{"compound": "cobalt metal", "space_group": "Fm-3m, #225", "system": "solute element Si at the (111)-oriented free surface, Si dopant occupying a surface Co lattice site at the step foot, one dopant per 7.3 Å step length, non-reconstructed (332) vicinal slab, 11.3 Å terraces, close-packed B-step with a triangular microfacet", "method": "GGA-PBEsol", "remark": "converged only to about 0.04 eV", "work function change relative to the clean surface [eV]": 0.03}
{"compound": "Cu", "space_group": "Fm-3m", "system": "solute Pd on the (100) surface, unreconstructed, with the step along [011], on the vicinal (9 -1 1) surface with terraces 11.4 Å wide, one Pd per 7.6 Å of step, with Pd in place of a top-layer Cu atom in the terrace's middle", "method": "GGA-PBEsol", "remark": "converged only to about 0.04 eV", "work function change relative to the clean surface [eV]": 0.08}
{"compound": "Rh", "space_group": "Fm-3m", "system": "adsorbed atomic H on the (111) surface, unreconstructed, with the B step (close-packed, with a triangular microfacet), on the vicinal (332) surface with terraces 12.3 Å wide, one H per 8.0 Å of step, with H in the terrace's middle, in an fcc hollow, bonded to 3 Rh of the terrace", "method": "GGA-PBEsol", "remark": "converged only to about 0.04 eV", "work function change relative to the clean surface [eV]": 0.01}
{"compound": "Ru", "space_group": "P63/mmc", "system": "solute W on the (0001) surface, unreconstructed, with the A step (close-packed, with a square microfacet), on the vicinal (01-19) surface with terraces 10.5 Å wide on average, between A and B steps in turn, one W per 8.1 Å of step, with W in place of a top-layer Ru atom at the step's foot", "method": "GGA-PBEsol", "remark": "converged only to about 0.04 eV", "work function change relative to the clean surface [eV]": 0.01}